Simulation summary

Ca2HgTeO6 [P-1, #2] (gap: HSE06, wavelength: 589, thickness: 500) was studied in an independent-particle absorption spectrum (r2SCAN, shifted to HSE06's gap), where its computed absorption onset offset E_onset − E_g equals 0.95 eV, its polarization-dependent absorption edge shift equals 0.07 eV, its absorption coefficient at 589 nm equals 0.00 per μm, its theoretical maximum solar cell efficiency for a film 500 nm thick equals 0.7 %, its 589 nm refractive index equals 2.04 and its optical anisotropy Δn (589 nm) equals 0.126. Within r2SCAN meta-GGA, LaAgSn [F-43m, #216] is found to have a ρ_calc of 7.14 g/cm³, a cohesive energy E_c of 4.01 eV per atom and an electronic density of states at the Fermi level N(E_F) of 0.073 per eV per atom. Re3S2Br5 [I-4, #82] was studied in DFT (PBE), where its magnetic moment equals 0.00 Bohr magnetons per atom. Zn3Se3·8H2O [Imm2, #44] was studied in r2SCAN+rVV10, where its ρ_calc equals 2.70 g/cm³, its energy relative to the most stable decomposition products equals 27 meV per atom and its cohesive energy E_c equals 3.44 eV per atom.